DFT results

| Crystal | Case | Theory | Remark | Result |
|---|---|---|---|---|
| TiN(111) with a full monolayer of O at the next-layer N lattice sites and 1/3 ML H bonded to O | bis(ethylbenzene)molybdenum adsorbed, simulation cell cross-section 1.62 nm² | transition-state theory on r2SCAN+rVV10 | not checked against measurements | kB T² d ln k_des/dT for molecular desorption at 250 °C 1.22 eV; log10 of the frequency factor for molecular desorption in s⁻¹ at 250 °C 18.5; log10 k_des (k_des in s⁻¹) for desorption of the intact molecule at 150 °C 4.0; log10 k_des (k_des in s⁻¹) for desorption of the intact molecule at 250 °C 6.7; log10 k_des (k_des in s⁻¹) for desorption of the intact molecule at 350 °C 8.6; log10 k_des (k_des in s⁻¹) for desorption of the intact molecule at 450 °C 9.9 |
| amorphous SiO2 with 4.1 OH per nm² | reaction O-H* + Ru(EtCp)2 → O-Ru(EtCp)* + EtCpH (Ru(EtCp)2 = bis(ethylcyclopentadienyl)ruthenium) at a full inhibitor layer of (dimethylamino)dimethyl(octyl)silane (bound by SiMe2(nOct)(NMe2) + H* → SiC10H23* + C2H7N; 2.8 per nm²), less one molecule per cell,, 1.45 nm² cell | r2SCAN+rVV10 | not checked against measurements; one patch of a glass that a learned potential made; the reference layer relaxed to a lower form; the slab has a lower form | energy change of reaction from isolated reactants to adsorbed products 0.86 eV |
| bare W(110) | reaction CH3S* + H2 → MeSH + H* at a full inhibitor layer of methanethiol (bound by MeSH → CH3S* + ½ H2; 8.1 per nm²), 1.48 nm² cell, gas at 10 Pa | transition-state theory on optB88-vdW//r2SCAN+rVV10 | r2SCAN+rVV10 missed its lab check on layers' densities and losses; a higher saddle may lie on the way | Arrhenius activation energy at 250 °C, relative to the adsorbed state 1.42 eV; log10 of the forward rate constant from the adsorbed state (s⁻¹) at 250 °C -2.7; lg(k_rev/s⁻¹), T = 250 °C 7.6; log10 of the reactive uptake coefficient at 250 °C -15.7 |
| Ru (0001), bare | reaction Ru(tmm)(CO)3 → C7H5O3Ru* + H* (by C-H scission; Ru(tmm)(CO)3 = tricarbonyl(trimethylenemethane)ruthenium) at a full inhibitor layer of benzenethiol (bound by PhSH → C6H5S* + ½ H2; 1.9 per nm²), simulation cell cross-section 1.57 nm² | r2SCAN+rVV10 | the inhibitors move aside, over an unknown barrier | q_Bader of the reacting Ru atom at the transition state 0.09 e; q_Bader of the reacting C atom at the transition state -0.30 e; q_Bader of the reacting H atom at the transition state -0.04 e |
| Cu (100), bare | reaction [C6H6N]* + Ru(EtCp)2 → EtCp* + [C6H6N]Ru(EtCp) (Ru(EtCp)2 = bis(ethylcyclopentadienyl)ruthenium) at a full inhibitor layer of aniline (bound by aniline → C6H6N* + ½ H2; 3.9 per nm²), simulation cell cross-section 1.01 nm² | rev-vdW-DF2//r2SCAN+rVV10 | not checked against measurements; a higher saddle may lie on the way; a surface atom is drawn up, over an unknown barrier; an inhibitor lifts off the surface, over an unknown barrier; crowded by its periodic images; from a constrained structure, not a true saddle; the true top may be higher | barrier height measured from the adsorbed state 4.20 eV |
| OH-terminated amorphous HfO2 (6.7 OH nm⁻²) | ZrCl4 adsorbed on a full inhibitor layer of butanethiol (bound by BuSH + OH* → C4H9S* + H2O; 3.3 per nm²), less one molecule per cell,, simulation cell cross-section 1.19 nm² | transition-state theory on r2SCAN+rVV10 | not checked against measurements; one patch of a glass that a learned potential made; with estimated vibrations | kB T² d ln k_des/dT for molecular desorption at 250 °C 1.69 eV; log10 of the frequency factor for molecular desorption in s⁻¹ at 250 °C 19.1; log10 k_des (k_des in s⁻¹) for desorption of the intact molecule at 150 °C -1.1; log10 k_des (k_des in s⁻¹) for desorption of the intact molecule at 250 °C 2.8; log10 k_des (k_des in s⁻¹) for desorption of the intact molecule at 350 °C 5.4 |